DFT results

Task: estimate the r²SCAN result for SnP3 [R-3m].
Answer: R(450 nm) 46 %, R(550 nm) 40 %, R(633 nm) 39 % and R(650 nm) 37 %